CoAgCu6 (Pmm2, orthorhombic); PET-OMat-S (machine-learned potential); Voigt–Reuss–Hill shear modulus: 44.13 GPa; E_VRH: 119.6 GPa; ν_VRH: 0.355; polycrystalline longitudinal sound velocity: 4.648 km s⁻¹; S-wave velocity of the polycrystalline material: 2.203 km s⁻¹; Θ_D (elastic): 317.9 K
La2Y4Li5Cd (I4/mmm, tetragonal); SevenNet-l3i5 (machine-learned potential); Voigt–Reuss–Hill shear modulus: 10.51 GPa; E_VRH: 28.49 GPa; elastic stiffness coefficient c11: 52.24 GPa; elastic stiffness coefficient c12: 19.49 GPa; elastic stiffness coefficient c13: 29.43 GPa; elastic stiffness coefficient c33: 36.78 GPa
PbCdSn2Se4 (P2/m, monoclinic); GGA-PBEsol; Voigt–Reuss–Hill shear modulus: 24.94 GPa; E_VRH: 65.40 GPa; ν_VRH: 0.311; polycrystalline longitudinal sound velocity: 3.608 km s⁻¹; S-wave velocity of the polycrystalline material: 1.889 km s⁻¹; Θ_D (elastic): 212.6 K
SrLa2S2F4 (I4/mmm, tetragonal); SevenNet-0+D3(BJ) (machine-learned potential); Voigt–Reuss–Hill shear modulus: 38.77 GPa; E_VRH: 101.1 GPa; elastic stiffness coefficient c11: 136.7 GPa; elastic stiffness coefficient c12: 49.74 GPa; elastic stiffness coefficient c13: 67.11 GPa; elastic stiffness coefficient c33: 132.3 GPa
GdScGa (I4/mmm, tetragonal); PET-OMat-S (machine-learned potential); Voigt–Reuss–Hill shear modulus: 28.39 GPa; E_VRH: 72.31 GPa; elastic stiffness coefficient c11: 75.98 GPa; elastic stiffness coefficient c12: 40.43 GPa; elastic stiffness coefficient c13: 38.59 GPa; elastic stiffness coefficient c33: 93.46 GPa
Zn3Se2Te (P3m1); Stillinger-Weber (force field); Voigt–Reuss–Hill shear modulus: 32.38 GPa; E_VRH: 85.23 GPa; elastic stiffness coefficient c11: 141.8 GPa; elastic stiffness coefficient c12: 64.49 GPa; elastic stiffness coefficient c13: 46.72 GPa; elastic stiffness coefficient c33: 107.7 GPa
Sn4PbCdSe6 (C2/m, monoclinic); MACE-MPA-0 (machine-learned potential); Voigt–Reuss–Hill shear modulus: 18.11 GPa; E_VRH: 47.89 GPa; ν_VRH: 0.322; polycrystalline longitudinal sound velocity: 3.283 km s⁻¹; S-wave velocity of the polycrystalline material: 1.682 km s⁻¹; Θ_D (elastic): 186.0 K
Sc8Si (I4/mmm); MACE-MPA-0 (machine-learned potential); Voigt–Reuss–Hill shear modulus: 31.64 GPa; E_VRH: 80.74 GPa; elastic stiffness coefficient c11: 98.95 GPa; elastic stiffness coefficient c12: 17.47 GPa; elastic stiffness coefficient c13: 57.74 GPa; elastic stiffness coefficient c33: 93.29 GPa
Ti6N6TeS2 (P-31m); PET-MAD-S 1.6 (machine-learned potential); Voigt–Reuss–Hill shear modulus: 77.46 GPa; E_VRH: 201.3 GPa; elastic stiffness coefficient c11: 275.8 GPa; elastic stiffness coefficient c12: 148.6 GPa; elastic stiffness coefficient c13: 93.53 GPa; elastic stiffness coefficient c33: 286.2 GPa
Hf3Ti3GeSi2 (P-62m); PET-OMat-S (machine-learned potential); Voigt–Reuss–Hill shear modulus: 71.35 GPa; E_VRH: 182.2 GPa; elastic stiffness coefficient c11: 225.5 GPa; elastic stiffness coefficient c12: 80.91 GPa; elastic stiffness coefficient c13: 107.1 GPa; elastic stiffness coefficient c33: 182.8 GPa
Pd3Sb2 (Ibam); MACE-MPA-0 (machine-learned potential); Voigt–Reuss–Hill shear modulus: 23.96 GPa; E_VRH: 66.57 GPa; ν_VRH: 0.390; polycrystalline longitudinal sound velocity: 3.705 km s⁻¹; S-wave velocity of the polycrystalline material: 1.576 km s⁻¹; Θ_D (elastic): 197.5 K
CsYbS2 (P6_3/mmc, hexagonal); MACE-MPA-0 (machine-learned potential); Voigt–Reuss–Hill shear modulus: 4.32 GPa; E_VRH: 12.26 GPa; elastic stiffness coefficient c11: 24.56 GPa; elastic stiffness coefficient c12: 23.51 GPa; elastic stiffness coefficient c13: 21.39 GPa; elastic stiffness coefficient c33: 53.09 GPa
Nb2TiVO8 (Cmmm, orthorhombic); PET-OMat-S (machine-learned potential); Voigt–Reuss–Hill shear modulus: 78.52 GPa; E_VRH: 206.9 GPa; ν_VRH: 0.318; polycrystalline longitudinal sound velocity: 7.720 km s⁻¹; S-wave velocity of the polycrystalline material: 3.992 km s⁻¹; Θ_D (elastic): 588.0 K
YHfPt6 (Cmmm, orthorhombic), Cmmm order; MACE-MPA-0 (machine-learned potential); Voigt–Reuss–Hill shear modulus: 91.19 GPa; E_VRH: 239.7 GPa; highest Γ-point phonon frequency of the simulation cell: 202.4 cm-1; E − E(P4/mmm ordering): 13.83 meV atom⁻¹; ν_VRH: 0.314; polycrystalline longitudinal sound velocity: 4.381 km s⁻¹
KLaZr2O6 (P4/mmm, tetragonal); r²SCAN; Voigt–Reuss–Hill shear modulus: 89.47 GPa; E_VRH: 228.2 GPa; elastic stiffness coefficient c11: 314.4 GPa; elastic stiffness coefficient c12: 72.41 GPa; elastic stiffness coefficient c13: 101.7 GPa
ZnPo (F-43m); GGA-PBEsol; Voigt–Reuss–Hill shear modulus: 18.66 GPa; E_VRH: 48.86 GPa; elastic stiffness coefficient c11: 58.55 GPa; elastic stiffness coefficient c12: 34.76 GPa; elastic stiffness coefficient c44: 25.24 GPa; ν_VRH: 0.309
Zr2N2Te (Immm, orthorhombic); PET-OMAD-S (machine-learned potential); Voigt–Reuss–Hill shear modulus: 47.94 GPa; E_VRH: 125.4 GPa; E − E(P63/mmc): 59.70 meV atom⁻¹; ν_VRH: 0.307; polycrystalline longitudinal sound velocity: 5.429 km s⁻¹; S-wave velocity of the polycrystalline material: 2.863 km s⁻¹
TaWCo3Cu (R3m, rhombohedral); MACE-MPA-0 (machine-learned potential); Voigt–Reuss–Hill shear modulus: 76.51 GPa; E_VRH: 206.7 GPa; elastic stiffness coefficient c11: 352.9 GPa; elastic stiffness coefficient c12: 200.0 GPa; elastic stiffness coefficient c13: 164.7 GPa; elastic stiffness coefficient c33: 319.1 GPa
Sc3ZnC (Cmcm, orthorhombic); MACE-MPA-0 (machine-learned potential); Voigt–Reuss–Hill shear modulus: 38.45 GPa; E_VRH: 98.01 GPa; ν_VRH: 0.275; polycrystalline longitudinal sound velocity: 5.616 km s⁻¹; S-wave velocity of the polycrystalline material: 3.130 km s⁻¹; Θ_D (elastic): 396.2 K
Mg4La2AuAg (Amm2, orthorhombic), Amm2 order with 44% unlike pairs; PET-OMat-S (machine-learned potential); Voigt–Reuss–Hill shear modulus: 21.45 GPa; E_VRH: 56.05 GPa; highest Γ-point phonon frequency of the simulation cell: 241.8 cm-1; relative energy vs. the Amm2 ordering with 67% heteroatomic pairs: -0.923 meV atom⁻¹; ν_VRH: 0.307; polycrystalline longitudinal sound velocity: 3.698 km s⁻¹
BeZn6Te7 (R3); PET-OMAD-S (machine-learned potential); Voigt–Reuss–Hill shear modulus: 25.27 GPa; E_VRH: 64.87 GPa; elastic stiffness coefficient c11: 89.37 GPa; elastic stiffness coefficient c12: 32.98 GPa; elastic stiffness coefficient c13: 27.46 GPa; elastic stiffness coefficient c33: 95.02 GPa
MoAu3 (I4/mmm, tetragonal); SevenNet-0 (machine-learned potential); Voigt–Reuss–Hill shear modulus: 13.40 GPa; E_VRH: 39.17 GPa; elastic stiffness coefficient c11: 179.9 GPa; elastic stiffness coefficient c12: 154.9 GPa; elastic stiffness coefficient c13: 162.7 GPa; elastic stiffness coefficient c33: 200.9 GPa
CdHgZn4Se6 (P3m1, trigonal); PET-OMAD-S+D3(BJ) (machine-learned potential); Voigt–Reuss–Hill shear modulus: 21.15 GPa; E_VRH: 56.99 GPa; elastic stiffness coefficient c11: 87.90 GPa; elastic stiffness coefficient c12: 48.85 GPa; elastic stiffness coefficient c13: 42.52 GPa; elastic stiffness coefficient c33: 118.9 GPa
PtTiGeSi (P4mm, tetragonal); PET-OMat-S (machine-learned potential); Voigt–Reuss–Hill shear modulus: 28.60 GPa; E_VRH: 80.19 GPa; elastic stiffness coefficient c11: 134.8 GPa; elastic stiffness coefficient c12: 133.2 GPa; elastic stiffness coefficient c13: 118.8 GPa; elastic stiffness coefficient c33: 250.3 GPa